Relaxed structures from a DFT study of these cases:
- the reaction Al* + F* + CF3COOH(g) → Al(CF3COO)* + HF(g) at a top Al atom (originally bonded to 6 F) on α-AlF3(01-12) at its sixfold site
- the reaction Al(CF3COO)* + 2 F* → Al vacancy + AlF2(CF3COO)(g) at a top Al atom (originally bonded to 6 F) on α-AlF3(01-12) at its sixfold site
- the reaction Al* + 3 F* → Al vacancy + AlF3(g) at a top Al atom (originally bonded to 6 F) on α-AlF3(01-12) at its sixfold site
- the reaction Al* + 3 F* + CF3COOH(g) → Al vacancy + AlF2(CF3COO)(g) + HF(g) at a top Al atom (originally bonded to 6 F) on α-AlF3(01-12) at its sixfold site
- the vacancy left by removing a top Al atom (originally bonded to 6 F) and 3 F on α-AlF3(01-12) at its sixfold site
- the etch reaction AlF3(s) + CF3COOH(g) → AlF2(CF3COO)(g) + HF(g) of bulk AlF3 (R-3c)
- a top Al atom (originally bonded to 6 F) carrying 1 CF3COO (the surface has 1 F fewer) on α-AlF3(01-12) at its sixfold site

They can include metastable forms and reference structures, such as a clean host or a free molecule. Learned potentials proposed many of the starting structures, and made any amorphous part.

A slab (Al48C2F146O2), relaxed in r2SCAN+rVV10 with the first 56 atoms held:
198
Lattice="13.872 0 0 0.5614 13.8607 0 0 0 30" pbc="T T F"
F 6.68 0.451 6
F 13.616 0.451 6.001
F 3.353 3.916 6
F 10.285 3.914 6.001
F 6.958 7.379 6.001
F 13.898 7.383 6
F 3.633 10.847 6
F 10.57 10.849 6
F 1.965 0.369 7.363
F 8.901 0.369 7.363
F 3.991 1.794 7.396
F 10.927 1.794 7.397
F 5.574 3.834 7.363
F 12.509 3.834 7.362
F 0.663 5.26 7.395
F 7.6 5.259 7.396
F 2.246 7.3 7.363
F 9.181 7.299 7.362
F 4.272 8.725 7.396
F 11.207 8.725 7.395
F 5.854 10.765 7.363
F 12.791 10.765 7.363
F 0.944 12.19 7.396
F 7.88 12.19 7.396
Al 0.153 0.141 7.579
Al 7.089 0.141 7.579
Al 3.762 3.606 7.579
Al 10.697 3.606 7.58
Al 0.434 7.072 7.579
Al 7.37 7.071 7.579
Al 4.042 10.536 7.579
Al 10.978 10.537 7.579
Al 3.605 0.18 7.966
Al 10.541 0.18 7.967
Al 0.277 3.646 7.966
Al 7.214 3.645 7.967
Al 3.886 7.111 7.966
Al 10.822 7.111 7.965
Al 0.559 10.576 7.966
Al 7.494 10.576 7.966
F 6.93 1.913 8.076
F 13.866 1.913 8.076
F 2.002 3.298 8.083
F 8.938 3.297 8.086
F 3.603 5.378 8.076
F 10.539 5.378 8.075
F 5.611 6.763 8.085
F 12.546 6.763 8.082
F 7.211 8.843 8.075
F 14.147 8.843 8.077
F 2.283 10.227 8.084
F 9.219 10.228 8.083
F 3.883 12.308 8.076
F 10.819 12.308 8.077
F 5.891 13.693 8.084
F 12.827 13.693 8.084
F 4.14 3.338 9.419
F 0.812 6.806 9.425
F 7.747 6.809 9.425
F 4.421 10.27 9.424
F 11.353 10.264 9.423
F 1.097 13.728 9.418
F 8.028 13.731 9.421
F 11.059 3.357 9.456
F 3.295 0.603 9.616
F 10.217 0.607 9.607
F 6.917 4.076 9.615
F 13.845 4.069 9.615
F 3.574 7.537 9.615
F 10.515 7.522 9.62
F 7.183 11.001 9.616
F 14.117 10.998 9.616
F 5.461 0.601 10.884
F 12.394 0.584 10.869
F 0.683 2.008 10.869
F 7.605 2.015 10.873
F 2.135 4.065 10.871
F 9.073 4.064 10.942
F 4.277 5.484 10.88
F 11.215 5.478 10.929
F 5.736 7.535 10.88
F 12.675 7.527 10.882
F 0.947 8.945 10.887
F 7.883 8.951 10.883
F 2.41 10.993 10.878
F 9.346 10.996 10.888
F 4.558 12.412 10.881
F 11.489 12.402 10.852
Al 0.278 0.275 11.13
Al 7.212 0.279 11.135
Al 3.881 3.743 11.136
Al 0.552 7.202 11.144
Al 7.489 7.21 11.144
Al 4.162 10.672 11.139
Al 11.097 10.668 11.142
Al 10.827 3.737 11.216
Al 3.746 0.281 11.349
Al 10.677 0.269 11.32
Al 7.351 3.748 11.349
Al 0.424 3.739 11.352
Al 4.024 7.212 11.351
Al 10.961 7.207 11.364
Al 0.697 10.673 11.35
Al 7.631 10.677 11.352
F 3.492 2.042 11.614
F 10.43 2.015 11.615
F 5.594 3.418 11.591
F 12.558 3.392 11.608
F 7.093 5.514 11.613
F 14.045 5.503 11.619
F 2.272 6.888 11.612
F 9.203 6.894 11.618
F 3.774 8.976 11.615
F 10.709 8.978 11.615
F 5.879 10.355 11.615
F 12.815 10.355 11.616
F 7.38 12.442 11.615
F 14.322 12.438 11.613
F 2.555 13.811 11.612
F 9.487 13.806 11.604
F 6.937 0.746 12.881
F 13.834 0.743 12.864
F 3.586 4.207 12.874
F 7.178 7.682 12.88
F 14.122 7.669 12.881
F 3.853 11.138 12.877
F 10.798 11.15 12.888
F 10.587 4.158 12.959
F 11.604 13.765 13.035
F 4.152 0.004 13.064
F 0.85 3.457 13.061
F 7.678 3.464 13.064
F 4.412 6.944 13.072
F 11.358 6.975 13.08
F 1.087 10.408 13.072
F 8.023 10.403 13.073
F 11.212 2.052 14.183
F 2.138 0.647 14.374
F 4.282 2.141 14.402
F 12.718 4.081 14.371
F 0.955 5.612 14.422
F 7.858 5.615 14.412
F 2.397 7.578 14.424
F 9.331 7.574 14.422
F 4.544 9.078 14.416
F 11.483 9.094 14.448
F 6.006 11.032 14.426
F 12.947 11.06 14.413
F 1.247 12.543 14.407
F 8.155 12.543 14.381
Al 0.406 0.416 14.5
Al 7.3 0.411 14.533
Al 3.982 3.88 14.526
F 5.719 4.109 14.458
Al 0.654 7.346 14.532
Al 7.593 7.351 14.528
Al 4.262 10.813 14.526
Al 11.21 10.828 14.539
F 9.068 0.609 14.568
Al 10.983 3.801 14.699
Al 10.867 0.406 14.799
Al 3.887 0.401 14.9
Al 0.561 3.862 14.905
Al 7.492 3.863 14.898
Al 4.16 7.329 14.915
Al 11.095 7.307 14.924
Al 0.84 10.796 14.91
Al 7.772 10.799 14.908
F 9.242 3.495 14.983
F 5.679 0.071 15.103
F 12.637 0.072 15.06
F 0.256 2.04 15.139
F 7.157 2.047 15.133
F 2.364 3.54 15.094
F 3.843 5.531 15.124
F 10.79 5.53 15.108
F 5.963 7.037 15.101
F 12.906 7.026 15.112
F 0.524 9.003 15.128
F 7.473 9.004 15.138
F 2.636 10.489 15.106
F 9.58 10.535 15.108
F 4.13 12.462 15.122
F 11.107 12.502 15.19
F 3.574 0.82 16.477
O 10.762 1.041 16.519
O 11.285 3.24 16.459
F 0.305 4.252 16.5
F 7.253 4.254 16.498
F 3.875 7.742 16.499
F 10.8 7.747 16.5
F 0.537 11.237 16.485
F 7.496 11.253 16.484
C 11.083 2.152 17.031
C 11.279 2.116 18.564
F 12.393 1.417 18.821
F 10.246 1.499 19.138
F 11.4 3.33 19.069
